Calculated properties

| formula | symmetry | theory | result |
|---|---|---|---|
| CaCo₃Si₂ | Imma, no. 74 | r2SCAN | density 5.57 g/cm³; energy above competing phases 52 meV/atom; cohesive energy 4.67 eV/atom; states at Fermi level 0.42 per eV per atom |
| Mg₂ZnAs₂ | Cmc2₁, no. 36 | PBE | density 4.32 g/cm³; energy above competing phases 38 meV/atom; cohesive energy 2.45 eV/atom |
| WMo4N3 | P-6m2 | r2SCAN | density 10.98 g/cm³; cohesive energy 5.98 eV/atom; states at Fermi level 0.588 per eV per atom |
| MnVO₃(SO₄) | P2₁, no. 4 | r²SCAN+rVV10 | density 3.03 g/cm³; cohesive energy 5.10 eV/atom |
| NaCa₂In | Fm3̄m, no. 225 | r2SCAN | density 2.95 g/cm³; energy above competing phases 12 meV/atom; cohesive energy 2.25 eV/atom; states at Fermi level 0.43 per eV per atom |
| PaMnSi2 | P21/m | r2SCAN | density 8.67 g/cm³; cohesive energy 5.24 eV/atom; states at Fermi level 0.45 per eV per atom |
| LuOBr | R-3m | r2SCAN | density 7.28 g/cm³ |
| U₂ReOs | Pmm2, no. 25 | r2SCAN | density 19.51 g/cm³; cohesive energy 6.63 eV/atom; states at Fermi level 0.887 per eV per atom |